Calculated properties

rhombohedral GaPtMg<sub>2</sub>O<sub>6</sub> in R3, no. 146; DFT (r2SCAN); DOS near E<sub>F</sub> (about ±0.4 eV) 0.439 states/eV per atom